Compound	System	Theory	Ge Bader charge q (ground state) [e]	Change in Ge Bader charge relative to the perfect crystal [e]
diamond-cubic germanium	$\mathrm{S_{Ge}}$–$\mathrm{O_{i}}$ complex, at the measured lattice, charge 0, atom: Ge with 1 O at 1.77 Å, 1 S at 2.34 Å and 2 Ge at 2.42 to 2.46 Å, 1.8 Å from the defect	r2SCAN	0.85	0.85